At the LDA level, Li2ZnBr4 [P-42m] shows a formation enthalpy of -1.5 eV/atom.
At the r2SCAN level, ZrSi₅C₆ [#146] shows a formation enthalpy of -0.2 eV/atom.
According to LDA, Sn₅Ge₂Si₃ [#44] has a formation enthalpy of 0.1 eV/atom.
According to r²SCAN-L, HfNb₂AlC₄ (hafnium niobium aluminum carbide) [#47] (remark: doubtful: it includes the strain energy of another functional's geometry) has a formation enthalpy of -0.5 eV/atom.
According to vdW-DF-cx, scheelite WCaO₄ has a formation enthalpy of -3.0 eV/atom. In experiments on it, the formation enthalpy is -1645.2 kJ/mol (single crystal, 298 K).
According to r2SCAN, AgLa₂ intermetallic [#123] has a formation enthalpy of -0.2 eV/atom.
According to PET-OMAD-S (machine-learned potential), Zn₈SeTe₇ [#156] has a formation enthalpy of -0.4 eV/atom.
At the HSE06 level, GeSn₃O₄ [#38] (remark: doubtful: it includes the strain energy of another functional's geometry) shows a formation enthalpy of -1.1 eV/atom.
According to PBEsol, ScInGa₂N₄ (scandium indium gallium nitride) [#8] has a formation enthalpy of -0.5 eV/atom.
At the r2SCAN level, Sn₄S₆SeTe [#160] shows a formation enthalpy of -0.4 eV/atom.
According to PBEsol, AcScSO6 [P312] has a formation enthalpy of -2.4 eV/atom.
According to SOGGA, SnPb5C2 [I-4] (remark: doubtful: it includes the strain energy of another functional's geometry) has a formation enthalpy of 1.0 eV/atom.